1. oxygen vacancy near the a-Al2O3/a-SiO2 interface, 4.7 Å into the amorphous SiO2 from interface 1, at a site bonded to 2 Si: r2SCAN (remark: one site in one model; a lower state of another sort isn't counted; the same calculation in HSE06 missed its lab check) effective electron correlation energy, U_eff, of the defect in charge state +1 -2.58 eV
2. bare Cu(111), reaction Ti(NMe2)4 → Ti(NMe2)3* + NMe2* (Ti(NMe2)4 = tetrakis(dimethylamido)titanium), 0.88 nm² cell, gas at 10 Pa: transition-state theory on rev-vdW-DF2//r2SCAN+rVV10 (remark: this method missed its lab check on sticking probabilities; crowded by its periodic images) log10 of the first-order rate constant for reaction of the adsorbed species, in s⁻¹, at 250 °C 5.7
3. polar orthorhombic (Pca21) ZrO2 with Gd on 3.12% of the cation sites and F on 1.56% of the anion sites, stress-free, one quasi-random Zr31GdO63F cell, lowest unconstrained path found for polarization reversal in 32 formula units: HSE06 on r2SCAN+rVV10 geometries (remark: 4f levels left out) theoretical band gap (at the transition state) 5.80 eV
4. dissociative ionization of gaseous TiF3Cl into TiF3 + Cl⁺ + 2 e⁻ by electron impact: PBE0-D3(BJ)//ωB97X-D3(BJ) (remark: not checked against measurements) 0 K thermochemical limit for the reaction 16.99 eV
5. amorphous TiO2 with 4.1 OH/nm², MoCl5 adsorbed on a full inhibitor layer of (dimethylamino)trimethylsilane (bound by SiMe3(NMe2) + H* → SiC3H9* + C2H7N; 3.4 per nm²), less one molecule per cell,, 1.46 nm² cell, gas at 10 Pa: transition-state theory on HSE06-D3(BJ)//r2SCAN+rVV10 (remark: not checked against measurements; one patch of a glass that a learned potential made; with estimated vibrations) log₁₀ of the equilibrium fractional surface coverage of the undissociated molecule at 400 °C, reactions excluded -7.2
6. gas-phase dissociative ionization e⁻ + Co(EtCp) → Co + EtCp⁺ + 2 e⁻: PBE0-D3(BJ)//ωB97X-D3(BJ) (remark: not checked against measurements; a ground state's spin is unsure) 0 K thermochemical limit for the reaction 10.51 eV
7. the transition state of the gas-phase protolysis WH2Cp2 + HCl → WHCp2Cl + H2, singlet path: ωB97X-D3(BJ) incipient H–H bond length 0.79 Å, H-H Mayer bond order (forming bond) 0.78
8. Al(CH3)2Br adsorbed on Al-terminated Al3Ta(110): RPBE//rev-vdW-DF2 (remark: the same calculation in rev-vdW-DF2 missed its lab check on binding energies) harmonic-oscillator adsorption free energy at 10 Pa, 200 °C 0.76 eV, harmonic-oscillator adsorption free energy at 10 Pa, 300 °C 1.04 eV, harmonic-oscillator adsorption free energy at 10 Pa, 400 °C 1.32 eV
9. gaseous CuMe⁺, doublet, cation of: methylcopper: ωB97X-D3(BJ) vibrational zero-point energy 0.905 eV, ω_min (harmonic) 364 cm^-1, ω_max (harmonic) 3212 cm^-1
10. aqueous Mo-O scission with NH3 as the etching species (MoO2(OH)-OMoO2OH cluster for MoO3), 3 further explicit waters, etchant at 1 mol/L, a path on which the metal first binds the new group: LC-ωPBE-D3(BJ)/SMD//B3LYP-D4 (remark: this method missed its lab check; includes the metal's uptake of water; the metal may hold too few waters; forms with a further bridge, which can be much lower, were left out) G(reactant complex) − G(separated reactants) at 25 °C -51.3 kJ mol⁻¹, free energy of TS1 (Mo–N formation with H transfer) relative to the isolated reactants at 25 °C 20.4 kJ mol⁻¹, Gibbs free energy of the intermediate (bond intact, new non-water ligand on the metal) relative to the separated reactants at 25 °C -18.8 kJ mol⁻¹, Gibbs energy ΔG of the post-reactive complex relative to the reactants at infinite separation (25 °C) 4.5 kJ mol⁻¹
11. beta-Si3N4, Ti_Si–B_Si center, charge -1, Cs symmetry, local vibrational mode: the 2nd highest of 3, in a phonon gap: r2SCAN (remark: its lab check passed, but had no case like this) ν_harm 791 cm^-1, harmonic vibrational frequency with the defect's ¹¹B replaced by ¹⁰B 800 cm^-1
12. free-standing 2H-MoTe2 monolayer with an adsorbed Sn atom: r2SCAN+rVV10 + spin-orbit coupling (remark: such values missed their lab check) (2+/+) level relative to the valence band maximum -0.31 eV, (2+/+) level's depth below the conduction band minimum 1.34 eV, (+2/+1) transition level referenced to vacuum -5.25 eV, (+/0) level relative to the valence band maximum 0.34 eV, (+/0) level's depth below the conduction band minimum 0.70 eV, (+1/0) transition level referenced to vacuum -4.61 eV
13. AlF* → Al* + F* step on the (110) surface of NiAl with mixed Al/Ni termination: harmonic transition-state theory on RPBE//rev-vdW-DF2 log10 k_fwd (s⁻¹) at 200 °C -2.7, log10 k_fwd (s⁻¹) at 300 °C 0.0, log10 k_fwd (s⁻¹) at 400 °C 1.9, lg(k_rev/s⁻¹) at 300 °C, site-normalised, unit coverages 12.2, log10 of the reactive sticking probability at 300 °C -0.1
14. gas-phase dissociative electron attachment e⁻ + SnMeBr → SnMe⁻ + Br: CCSD(T)//ωB97X-D3(BJ) (remark: not checked against measurements) 0 K thermochemical limit for the reaction 2.48 eV
15. single adatom of Al at a step of type A (square microfacet) on Ru(0001): PBEsol E(step foot) − E(terrace) -1.212 eV
16. amorphous InGaZnO4, metal with a share of the trapped electrons at interstitial H (charge -1; with two electrons trapped on metals): LAK on r2SCAN geometries (remark: such values missed their lab check; a learned potential made the glass; some sites may ionize in a larger cell; some sites aren't minima in HSE06; most sites include a lasting rearrangement of the glass; most sites are probably less stable than at charge +1) mean abs(C_Q) of ⁶⁷Zn for 23 sites with Zn as that atom 23.6 MHz, lowest absolute value of C_Q(⁶⁷Zn) across 23 Zn-occupied sites 13.1 MHz, ⁶⁷Zn NMR quadrupolar coupling magnitude abs(C_Q), highest of 23 Zn sites 48.3 MHz, site-to-site variation in the absolute ⁶⁷Zn quadrupole coupling constant C_Q (1σ, 23 zinc sites) 8.8 MHz, size of the quadrupole coupling C_Q of ⁶⁷Zn (mean over the 19 sites where it's bonded to 3 O) 23.7 MHz, size of the quadrupole coupling C_Q of ⁶⁷Zn (mean over the 3 sites where it's bonded to 4 O) 16.6 MHz